DFT results

Within DFT (PBEsol), phosphorus replacing tin (P_Sn) (6-fold site) in a sheet of Sn₂O₃ (on 1 of 12 sublattice sites) (remark: doubtful: the moment doesn't fit the electron count, so bands are partly filled on this k-mesh) is found to have a net spin magnetization integrated over the cell of 0.777 μ_B and a largest local spin magnetic moment μ_spin of 0.017 μ_B.
Within DFT-LDA, a neutral magnesium vacancy defect (Vac_Mg) (site 6 of 7) in Mg₇ZnO₈ (space group Cm) (periodic cell with 32 atoms) is found to have a net spin magnetization integrated over the cell of 2 μ_B and a largest local spin magnetic moment μ_spin of 0.603 μ_B.
Ta substituting for Hf in HfZrO4 (space group P-4m2) (under +1.2% of biaxial strain in the (001) plane, 25% Ta) was studied in revTPSS (remark: doubtful: the moment doesn't fit the electron count, so bands are partly filled on this k-mesh), where its net spin magnetization integrated over the cell equals 0.735 μ_B and its largest local spin magnetic moment μ_spin equals 0.505 μ_B.
A neutral Ba vacancy in BaSrFe2O6 (space group P4/mmm) (40-atom cell) was studied in DFT (PBEsol) (remark: doubtful: two programs disagree under PBEsol), where its net spin magnetization integrated over the cell equals 27.62 μ_B.
Within r2SCAN meta-GGA, a neutral vanadium vacancy defect (Va_V) (4-fold site) in Gd₂V₂O₇ (space group P1̄) (periodic cell with 44 atoms) (remark: not the ground state) is found to have a net spin magnetization integrated over the cell of 59 μ_B and a largest local spin magnetic moment μ_spin of 6.759 μ_B.
Within r2SCAN meta-GGA, Bi substituting for Te in AgInTe2 (space group I-42d) (1 in 16) is found to have a net spin magnetization integrated over the cell of 1 μ_B and a largest local spin magnetic moment μ_spin of 0.305 μ_B.
Iridium replacing zinc (Ir_Zn) in wurtzite ZnS (space group P6₃mc) (on 1 of 18 sublattice sites) was studied in r2SCAN meta-GGA, where its net spin magnetization integrated over the cell equals 3 μ_B and its largest local spin magnetic moment μ_spin equals 1.550 μ_B.
Lutetium replacing vanadium (Lu_V) in scheelite-type ScVO₄ (on 1 of 8 sublattice sites) was studied in r²SCAN+D3(BJ)-ATM, where its net spin magnetization integrated over the cell equals 2 μ_B and its largest local spin magnetic moment μ_spin equals 0.308 μ_B.